BaOs2P2 [I4/mmm]; r2SCAN (remark: metallic, and in good metals electrons carry most of the heat); K/μ: 2.00; compressional wave velocity: 4.28 km/s; shear wave velocity: 2.34 km/s; average speed of sound: 2.61 km/s; Debye temperature: 286 K; minimum lattice thermal conductivity: 0.67 W/m·K